Computed values

| Crystal | Space group | Case | Functional | Remark | Electron affinity [eV] |
|---|---|---|---|---|---|
| (100) SrMg2Sn2 surface | P4/nmm | 7.1 Å slab | r2SCAN | - | 2.88 |
| InNbO3 | R-3 | sheet, 1 layer | r2SCAN | - | 3.25 |
| (010) PbCd3S4 surface | Cm | 8.4 Å slab | r2SCAN | - | 3.56 |
| ordered Mg2Si0.25Sn0.75 | - | thin (111)-oriented layer, ~12 Å thick, outermost Mg replaced by Cd | r2SCAN | - | 3.68 |
| La2AsSb | P4/mmm | (110) surface, 9.4 Å film | HISS+SOC | doubtful: this k-mesh is coarse for a metal | 3.86 |
| GaAlN2 | Pca21 | (100) surface, 5.4 Å film | HSE06@PBE | - | 3.08 |
| AuCoS2 | P63/mmc | (11-20) surface, 6.6 Å film | HSEsol | - | 4.99 |
| Pb2Sn2HgS5 | Cm | (010) surface, 6.2 Å film | PBEsol | - | 4.14 |
| RhPCl2 | P3m1 | ultrathin sheet, 2 layers thick | HISS | doubtful | 5.34 |
| (010) V3Se4 surface | C2/m | 6.7 Å slab | r2SCAN | not the ground state; doubtful | 4.99 |
| Ca2FeReO6 | P21/c | (010) surface, 5.5 Å film | LDA | - | 4.54 |
| Zr4SnSe10 | C2/m | ultrathin sheet, 1 ML | r²SCAN+rVV10 | - | 5.40 |